When TaTe4 (P4/mcc) (r2SCAN lattice parameters and atomic positions) is calculated with r²SCAN with spin–orbit coupling + Boltzmann transport with a constant mean free path (remark: not checked against measurements; without dispersion, so weakly bound layers or chains may lie too far apart), the [ρ(B) − ρ(0)]/ρ(0) (orbital, B ⊥ J, mean of three axes, Bλ = 100 T nm) is 1.3 %, the [ρ(B) − ρ(0)]/ρ(0) (orbital, B ⊥ J, mean of three axes, Bλ = 1000 T nm) is 37 %, the three-axis-averaged longitudinal orbital magnetoresistance at Bλ = 100 T·nm is 0.66 % and the three-axis-averaged longitudinal orbital magnetoresistance at Bλ = 1000 T·nm is 19 %. We ran HISS on a substitutional nitrogen impurity (N_O) in amorphous InGaZnO4 (site: O, original coordination: 2 Ga (1.84, 1.88 Å) + 1 Zn (2.03 Å), Fermi level: CBM, reference states: ½N2 and ½O2) (remark: a learned potential made the glass; not checked against measurements, and a related check on crystals missed; one site in one model) and found that its formation energy in charge state +1 is 6.36 eV and its formation energy in charge state -1 is 3.74 eV. We ran r²SCAN+rVV10//rev-vdW-DF2 on dissociation of adsorbed CHCHCHC into CCHCHC* and H* on Al-terminated θ-CuAl2(001) (remark: the same calculation in rev-vdW-DF2 missed its lab check) and found that its Ea from the adsorbed reactant is 1.50 eV. We ran r²SCAN+rVV10 on wurtzite Al0.75Sc0.25N with Y on 8.33% of the cation sites ((0001) film at -3% biaxial strain, one quasi-random Al32Sc12Y4N48 cell, lowest unconstrained path found for polarization reversal in 48 formula units) and found that its average volume per cation in the transition-state structure is 23.12 Å^3, its axial ratio c/a at the transition state is 1.652 and its computed Eg (at the transition state) is 3.47 eV. We ran PBE0-D3(BJ)//ωB97X-D3(BJ) on gaseous MoCl(NCMe)2 (name: bis(acetonitrile)chloromolybdenum) and found that its electronic energy difference E(quartet) − E(sextet) is 0.13 eV. When N_O–P_Si in alpha-quartz SiO2 (P3_221) (+1 charge state, S = 1/2, symmetry close to C1) is calculated with PBEsol on HSE06 geometries, the sum of N atomic spin populations is 0.74 electrons, the sum of O atomic spin populations is 0.25 electrons, the sum of P atomic spin populations is 0.01 electrons and the sum of Si atomic spin populations is 0.00 electrons. We ran harmonic transition-state theory on r²SCAN+rVV10//rev-vdW-DF2 on Cl–Si bond cleavage in adsorbed SiCl on Mo(111), leaving Cl* and Si* (remark: the same calculation in rev-vdW-DF2 missed its lab check on barriers; no saddle was found on the path) and found that its log10 k_fwd (s⁻¹) at 200 °C is 13.0, its log10 k_fwd (s⁻¹) at 300 °C is 13.1, its log10 k_fwd (s⁻¹) at 400 °C is 13.1 and its log10(k_rev/s⁻¹) at 300 °C, per site at unit coverages is 0.4. When Si–C bond hydrolysis of the low-k SiCOH model cluster Si(CH3)2(OH)-CH3 in liquid water (in pure water, 3 extra waters treated explicitly, direct reaction without adduct formation, not the most favorable pathway found) is calculated with LC-ωPBE-D3(BJ)/SMD//B3LYP-D4 (remark: this method missed its lab check), the overall free-energy barrier ΔG‡ (25 °C, largest climb from the reactants or any earlier minimum) is 206.5 kJ/mol. When a 5-layer stack of BN in Ab Ca Ab Ca Ab stacking (atomic planes listed from the bottom, A/B/C for anions and a/b/c for cations) is calculated with r²SCAN+rVV10, the interlayer gap d between layers 1 and 2 from the bottom, measured between facing atomic planes is 3.275 Å, the interlayer gap d between layers 2 and 3 from the bottom, measured between facing atomic planes is 3.261 Å, the interlayer gap d between layers 3 and 4 from the bottom, measured between facing atomic planes is 3.261 Å and the interlayer gap d between layers 4 and 5 from the bottom, measured between facing atomic planes is 3.275 Å. When the gas-phase dissociative ionization e⁻ + HiPr-fmd → (CH3)2CHNCHNH⁺ (rearranged) + iPr + 2 e⁻ (parent molecule: N,N'-diisopropylformamidine) is calculated with ωB97M-V//ωB97X-D3(BJ), the thermochemical threshold at 0 K is 9.21 eV. When the reaction cyclo[CH2CH2CH2CH2CH]* → cyclo[CH2CH2CH2CHCH]* + H* on Co/Si-terminated CoSi2(110) is calculated with r²SCAN+rVV10//rev-vdW-DF2 (remark: the same calculation in rev-vdW-DF2 missed its lab check), the Ea from the adsorbed reactant is 0.55 eV. When B_Si–P_Si in β-Si3N4 (charge -1, spin 1/2, about C1 symmetry, nucleus: N with 1 P at 1.72 Å and 2 Si at 1.74 to 1.75 Å, 1.72 Å from the atom with the most spin) is calculated with HSE06 hybrid DFT (remark: this charge is never the stable one), the local p-channel spin population (PAW-sphere projection) is 0.033 electrons. We ran rev-vdW-DF2 on the dissociation of adsorbed CH3C(O)CHC(CH2)O into adsorbed CH3CCHC(CH2)O and O on the Al/Co-terminated CoAl(110) surface (remark: not checked against measurements) and found that its surface reaction energy ΔE, each adsorbate in its own cell is -0.26 eV. We ran ωB97M-V//r²SCAN+rVV10 on the reaction OH* + EtOH → OEt* + H2O (EtOH = ethanol) on amorphous WO3 with 4.1 OH per nm² (a model of tungsten's native oxide) (1.46 nm² cell) (remark: not checked against measurements; one patch of a glass that a learned potential made) and found that its ΔEr for non-interacting reactants going to non-interacting products is -0.18 eV. When an isolated neutral K–Ga atom pair (b = 0 trajectory on the lowest electronic state found, as a function of relative translational energy) is calculated with scalar-relativistic Hartree-Fock (remark: not checked against measurements), the distance of closest approach at 1 eV is 2.444 Å, the distance of closest approach at 3 eV is 2.076 Å, the distance of closest approach at 10 eV is 1.660 Å, the distance of closest approach at 30 eV is 1.324 Å, the distance of closest approach at 100 eV is 0.998 Å and the distance of closest approach at 300 eV is 0.732 Å. When vanadium (V, which isn't a vacancy) on Zr's site in Pb2ZrTiO6 (R3m) is calculated with HSE06 hybrid DFT, the nearest-neighbour V–O distance, charge state -2 is 2.09 Å, the V displacement from the ideal lattice site, charge state -2 is 0.14 Å, the nearest-neighbour V–O distance, charge state -3 is 2.08 Å and the V displacement from the ideal lattice site, charge state -3 is 0.14 Å. When the conversion 2 CrO2F2 (solid) → Cr2F4O4 (gas) (layered, space group P21/c, Z = 4 per primitive cell) is calculated with rev-vdW-DF2 (remark: this method missed its lab check on differences between like compounds; the volume may be wrong, to judge by measurements; the crystal's bond lengths may be wrong, to judge by measurements; this functional's sublimation energies depend on the pseudopotentials), the static sublimation energy without vibrational contributions is 89.0 kJ/mol and the ΔH_sub(298 K) is 83.1 kJ/mol. When H interstitial in a Pt(111)/monoclinic HfO2(010)/Pt(111) stack (interface 2, 8.8 Å between the defect and the outermost electrode plane, in m-phase HfO2, 9.4·10¹³ cm⁻²) is calculated with r2SCAN meta-GGA (remark: one site in one model), the defect charge state q at the Fermi level of the electrode is 1 e, the Bader electrons gained by the electrode from the defect is 0.39, the charge state of the H atom by Bader charge partitioning is 0.59 e and the shortest bond length of the H atom, to O is 0.970 Å. We ran r2SCAN meta-GGA on C_O in monoclinic HfO2 (O sublattice position coordinated by 3 Hf atoms, mean separation 2.08 Å, total spin magnetization 1 μB (charge state +3), 0 μB (charge state +2)) (remark: it has rearranged away from the named sites; one charge is never the lowest (negative U); the spin is unsure; such energies were too low in their lab check) and found that its photon energy of vertical emission on electron capture at charge +3, if radiative is 1.30 eV and its Franck-Condon photoionization energy for electron release from charge +2 is 3.48 eV. When dangling bond on a silicon atom with two Si and one O nearest neighbors, in the vicinity of the Al2O3/Si(001) interface (0.6 Å into the Si from interface 1, the upper (001) face of Si against Al2O3, total charge 0, reaction: Si• + HF → Si-F + H) is calculated with r²SCAN+rVV10 + transition-state theory with a kT/h prefactor (remark: one path at one site in one model; a route with other bond changes is lower; the released atom ends up bonded, not free; not checked against measurements), the log10 of the forward rate constant (s⁻¹) from the ZPE-corrected barrier at 125 °C is -3.9, the log10 of the forward rate constant (s⁻¹) from the ZPE-corrected barrier at 400 °C is 3.2, the log10 of the ZPE-corrected reverse rate constant in s⁻¹ at 125 °C is -8.0 and the log10 of the ZPE-corrected reverse rate constant in s⁻¹ at 400 °C is 0.8. We ran r²SCAN+rVV10 on a surface Rh atom (bonded to 9 Rh, and to O of the adsorbate; 0.1 Å above the adsorbate-free surface's top heavy atom) beside intact adsorbed AlMe2(OiPr) on bare Rh(111) slab (at a coverage of 1.01/nm²) (remark: partly dissociated, with a bond stretched by over 18%; at best metastable, as a reacted form is lower) and found that its shortest Rh–Rh bond is 2.65 Å, its max. Rh-Rh bond distance is 2.78 Å and its Rh(surface)-O(adsorbate) bond distance is 2.12 Å. When a Ga atom (bonded to 5 O at 1.88 to 1.98 Å) in amorphous mixed oxide of indium, gallium and zinc in the atomic proportions 2:2:1 (undefected host, quenched structure no. 3) is calculated with r²SCAN with semicore states (remark: such values missed their lab check; a learned potential made the glass), the nuclear quadrupole coupling constant C_Q of ⁷¹Ga is -8.7 MHz. We ran harmonic transition-state theory on rev-vdW-DF2 on the reaction of Ru(acac)2* with O* to form Ru(CH3C(O)CHC(CH2)O)(acac)* and OH* on the Ru(0001) surface (acac: acetylacetonate) (remark: this method missed its lab check on barriers) and found that its log₁₀(k1/s⁻¹), forward step, per site with θ = 1 for each adsorbed reactant, T = 200 °C is 2.9, its log₁₀(k1/s⁻¹), forward step, per site with θ = 1 for each adsorbed reactant, T = 300 °C is 4.9, its log₁₀(k1/s⁻¹), forward step, per site with θ = 1 for each adsorbed reactant, T = 400 °C is 6.3 and its log10(k_rev/s⁻¹) at 300 °C, per site at unit coverages is 4.4. We ran PBEsol + dilute-defect thermodynamics on Al8Mo3 (C2/m) (0.2 at% Al above stoichiometry, axes chosen so that β = 101°) (remark: the same calculation in r2SCAN missed its lab check on diffusion in compounds) and found that its effective activation energy of Al vacancy diffusion along the c axis at 300 °C (formation + migration) is 3.64 eV and its Ea,eff for Al_i-mediated diffusion along [001] at 300 °C (formation + migration) is 4.57 eV. When Si2H6* → SiH3SiH2* + H* on the Si-terminated NiSi2(111) surface is calculated with rev-vdW-DF2 (remark: not checked against measurements), the surface reaction energy ΔE, each adsorbate in its own cell is -0.76 eV. We ran HSE06 hybrid DFT on SrTl2 (P6_3/mmc) (r2SCAN lattice parameters and atomic positions) and found that its ballistic conductance per unit area across the (0001) plane is 0.156 ×10¹⁵ S/m², its ballistic conductance per unit area across the (10-10) plane is 0.166 ×10¹⁵ S/m², its ballistic conductance per unit area across the (11-20) plane is 0.168 ×10¹⁵ S/m² and its ballistic conductance per unit area across the (10-11) plane is 0.167 ×10¹⁵ S/m². We ran RPBE on r²SCAN+rVV10 geometries on lone copper atom on a free-standing one-layer 1T-ZrS2 membrane with two S vacancies, one in each face and as near each other as possible (remark: not checked against measurements; the empty opening is metastable) and found that its through-plane migration barrier across the sheet from the landing site is 0.99 eV. We ran r²SCAN+rVV10 on SiH(NMe2)3 adsorbed on a free monolayer of MoS2 (adsorbed without dissociation, 0.72/nm²) and found that its deformation energy of the surface is 0.00 eV, its distortion energy of the adsorbate, E_dist,ads is 0.03 eV, its adsorbate-surface interaction energy relative to the deformed fragments is -0.61 eV and its Ec^nl contribution to E_ads is -0.50 eV. When sulfur incorporated at one Si lattice site 2.7 Å beneath the IrSi(011) surface (Si-terminated) (indexed with b < a < c) is calculated with RPBE on rescaled rev-vdW-DF2 geometries (remark: the same calculation in rev-vdW-DF2 missed its lab check on pure metals), the substitution energy of S for Si (S referenced to gas-phase H2S minus H2, Si to solid Si) is 2.59 eV. When wurtzite Al0.75Sc0.25N doped with Zr (18.8% of cation sites), charge-compensated by cation vacancies (6.25% of cation sites) (unstressed single-domain crystal, disorder represented by a single Al24Sc12Zr9N48 quasirandom cell) is calculated with HSE06 hybrid DFT (remark: not checked against measurements), the elastic stiffness constant C11 is 270 GPa, the elastic stiffness constant C12 is 162 GPa, the elastic stiffness constant C13 is 131 GPa, the elastic stiffness constant C33 is 169 GPa and the elastic stiffness constant C44 is 119 GPa. When an isolated pair of neutral Li and F atoms (lowest electronic state found, head-on collision, by centre-of-mass energy) is calculated with scalar-relativistic r²SCAN (remark: not checked against measurements), the distance of closest approach at 1 eV is 1.027 Å, the distance of closest approach at 3 eV is 0.984 Å, the distance of closest approach at 10 eV is 0.880 Å, the distance of closest approach at 30 eV is 0.717 Å, the distance of closest approach at 100 eV is 0.460 Å and the distance of closest approach at 300 eV is 0.2937 Å. When gaseous In(vinyl)3 (name: trivinylindium) is calculated with binary-encounter-Bethe (BEB) theory on Hartree-Fock orbitals with an ωB97M-V threshold (remark: not checked against measurements), the total electron impact ionisation cross-section at 70 eV is 18.9 Å², the total electron impact ionisation cross-section at 100 eV is 18.3 Å², the total electron impact ionisation cross-section at 200 eV is 14.6 Å², the total electron impact ionisation cross-section at 500 eV is 8.65 Å² and the total electron impact ionisation cross-section at 1000 eV is 5.28 Å².